Computed values

| Crystal | Symmetry | Case | Method | Remark | Result |
|---|---|---|---|---|---|
| Si dangling bond back-bonded to two Si and one O near the SiO2/Si(001) interface | - | 1.2 Å into the Si from interface 1, total charge 0, reaction: Si• + NH3 → Si-NH2 + H | r2SCAN | one path at one site in one model; the bonds that change differ from those named; the released atom ends up bonded, not free; only one step of a longer route, starting from an intermediate; the products have a lower arrangement; not checked against measurements | reverse barrier 0.38 eV |
| amorphous 1:2:1 indium-gallium-zinc oxide | - | O atom (bonded to 1 In, 1 Ga and 1 Zn; 3.05 Å from the defect) at an O vacancy holding one H (charge +1; as H on metal; the missing O was bonded to 2 In and 1 Ga; nearest metals Ga at 1.9 Å, In at 2.3 Å, In at 2.3 Å, Zn at 3.0 Å and In at 3.7 Å) | r2SCAN | not checked against measurements; a learned potential made the glass; without the cell's charged background, about 0.2 eV higher per unit of positive charge; with the core hole its sign may differ | initial-state O 1s binding-energy shift (relative to its element's mean in the defect-free film) -0.17 eV; initial-state O 1s binding-energy shift (relative to the same atom without the defect) 0.17 eV |
| hydroxylated monoclinic HfO2(-111), with 2.3 terminal OH and 2.3 bridging OH per nm² | - | reaction Ni(CO)4 → Ni(CO)3* + CO (neutral ligand's displacement), 1.31 nm² cell | RPBE//r2SCAN+rVV10 | not checked against measurements | activation barrier (from the adsorbed state) 1.18 eV; transition-state energy (relative to the separated reactants) 1.67 eV; reverse barrier (from the adsorbed products) 0.19 eV; overall barrier (largest rise from any state to a later one, desorption included) 1.67 eV |
| indium gallium oxide (amorphous, 1 In per 1 Ga) | - | O atom (bonded to 2 In and 1 Ga; 3.17 Å from the defect) at an O vacancy holding one H (charge +1; as H on metal; the missing O was bonded to 1 In and 2 Ga; nearest metals Ga at 1.6 Å, In at 2.2 Å, Ga at 2.8 Å, In at 3.4 Å and Ga at 3.6 Å) | HSE06 on r2SCAN geometries | such values missed their lab check; a learned potential made the glass; includes a lasting rearrangement of the glass | quadrupole coupling C_Q of ¹⁷O 5.42 MHz |
| Ge | - | substitutional I atom, charge +1, no free-carrier scattering | r2SCAN + T-matrix and Boltzmann transport | this method missed its lab check on dopants that give free carriers; rough, as its electronic state depends on the k-points; sensitive to a small gap between the defect's levels | threshold defect concentration (lowering the lattice thermal conductivity at 300 K by 10%) 3.7e+18 cm⁻³; threshold defect concentration (lowering the lattice thermal conductivity at 300 K by 50%) 6.9e+19 cm⁻³ |
| wurtzite GaN alloyed with Mg and Ge at 8.33% and 8.33% of the cation sites, respectively | - | stress-free, one quasi-random Ga40Mg4Ge4N48 cell, uniform polarization reversal through the layered hexagonal structure | r2SCAN+rVV10 | not checked against measurements | switching barrier 434.2 meV per formula unit; energy of the reversed state relative to the start, with the dopants left in place 1.9 meV per formula unit; spontaneous polarization (half the charge switched along c) 133.4 μC/cm² |
| α-cristobalite SiO2(101) with 4.9 single silanols per nm² | - | band of the O-H stretch of hydrogen-bonded OH bonded to Hf and Si (one mode per cell) at the reacting site after the step O-Hf(C5H5)(OH)2* + H2O → O-Hf(OH)3* + CpH (earlier: HfCp(NMe2)3 binds at O-H and loses NMe2 as HNMe2, then H2O replaces the grafted group's NMe2 with OH, releasing HNMe2 (twice)), 1.6 nm² cell | r2SCAN+rVV10 | the product may have lower forms | mean length of the stretching bonds 0.982 Å; Cartesian force constant between the bond's two atoms (along the bond) 40.4 eV/Å²; hydrogen-bond length from H to O 1.82 Å |
| tetragonal AlTiN2 | I41/amd | He_i migration, at the highest saddle for diffusion along [001], He next to 2 Al and 2 Ti and 3 N | r2SCAN | - | vibrational energy ħω of He in the fixed host (lower of two modes across the path) 105 meV; vibrational energy ħω of He in the fixed host (higher of two modes across the path) 129 meV |
| LiAl | Fd-3m | rearranged defect that replaces one Al with C | LAK + defect scattering theory | not checked against measurements; may depend on the cell's size; may not be converged with the cell's size | residual resistivity in the dilute limit 494 μΩ cm per at.% |
| otherwise bare Si(001)-(2×1) | - | reaction Si2H5* → SiH2* + SiH3* (decomposition of an adsorbed fragment; the group's SiH3 moves to a surface Si atom that is three or more bonds from its site, and its Si atom bonds to a surface Si atom that is two bonds from its site) at the two atoms of one dimer (Si-Si2H5 and Si-H), 2.36 nm² cell | r2SCAN+rVV10 | other bonds change too; the reference surface relaxed to a lower form | lower bound on the transition state's imaginary frequency 127 cm-1 |
| amorphous In-Ga-Zn oxide (In:Ga:Zn = 4:2:3) | - | O atom (bonded to 2 In and 1 Ga; to 2 In, 1 Ga and 1 Zn without the defect; 2.71 Å from the defect) at interstitial H (charge -1; as H on metal; nearest metals Zn at 1.6 Å, In at 2.0 Å, Zn at 2.7 Å, Zn at 2.8 Å and Zn at 3.1 Å) | HSE06 on r2SCAN geometries | such values missed their lab check; a learned potential made the glass; usually not the lowest form at this charge; includes a lasting rearrangement of the glass; the sign means little, as η is near 1 | quadrupole coupling C_Q of ¹⁷O 4.13 MHz |
| H2Se on clean monoclinic ZrO2(-111) | - | coverage 0.75 per nm², intact | HSE06-D3//r2SCAN+rVV10 | not checked against measurements; at best metastable, as a reacted form is lower in r2SCAN+rVV10 | adsorption energy (negative if bound) -0.75 eV |
| the gas-phase protolysis Pt(MeCp)(CH3)3 + CH3OH → Pt(CH3O)(MeCp)(CH3)2 + CH4 | - | - | ωB97X-D3(BJ) | - | reaction entropy at 298 K and 1 bar -37.8 J/(mol K) |
| antipolar orthorhombic ZrO2 (space group Pbca) with substitutional calcium at 3.12% of cation sites, charge-compensating vacancies at 1.56% of O sites and uncompensated vacancies at another 3.12% of O sites | - | stress-free, one quasi-random Zr31CaO61 cell | r2SCAN+rVV10 | - | mean Bader charge of Ca 1.58 e; mean Bader charge of Zr 2.60 e; mean Bader charge of O -1.35 e |
| SiHI2/NiSi(111) (Ni/Si termination, acac precoverage 1.9 × 10¹⁴ cm⁻²) | - | 1.54 nm² cell, acac: acetylacetonate | rev-vdW-DF2 | this method missed its lab check on clean surfaces | formation energy (against HI(g), SiH4(g) and H2(g)) -2.49 eV |
| N2 on hydroxyl-covered wurtzite ZnO(0001), bridging OH density 5.6 nm⁻² | - | coverage 0.92 per nm², intact | ωB97M-V//r2SCAN+rVV10 | not checked against measurements; the slab has an unscreened polarization field | adsorption energy (negative if bound) -0.17 eV |